DFT results

Crystal	Space group	Case	Method	Remark	Result
rocksalt zirconium nitride	-	dilute lanthanum atom occupying a zirconium lattice site	r²SCAN	with a chemical potential of -2.72 eV for the replaced atom	ΔH_sol (elemental solute reference) -0.73 eV
orthorhombic lithium metagermanate	Cmc2_1, orthorhombic	chromium atom occupying a lithium lattice site, at the defect's most favorable μ limit	r²SCAN with HSE06 band edges	further charges may be stable	formation energy in the +3 charge state with the Fermi level at the valence band maximum -4.85 eV; formation energy in the +2 charge state with the Fermi level at the valence band maximum -4.31 eV; formation energy in the +1 charge state with the Fermi level at the valence band maximum -1.54 eV; formation energy in the 0 charge state with the Fermi level at the valence band maximum 3.12 eV; formation energy in the -1 charge state with the Fermi level at the valence band maximum 7.32 eV